{"compound": "ScCp3 adsorbed on Al/Sc-terminated Al3Sc(111) precovered with 6.9 CH3 per nm²", "system": "supercell area of 2.03 nm²", "method": "rev-vdW-DF2", "longest Sc-C bond length within the adsorbate [Å]": 2.68, "longest C-C bond length within the adsorbate [Å]": 1.42}